DFT results

We ran PBEsol on anatase TiO2 with 4 Ti replaced by P and 1 Ti vacancy per 16 f.u. (most stable of the configurations tested, unstressed, P1 space group, axes in the ideal anatase setting with a ≤ b) (remark: not checked against measurements) and found that its lattice parameter a is 3.750 angstrom, its lattice parameter b is 4.053 angstrom, its c-axis length is 9.679 angstrom, its volume per f.u. is 36.77 Å^3 and its largest departure of a unit-cell angle from 90° is 0.8 deg.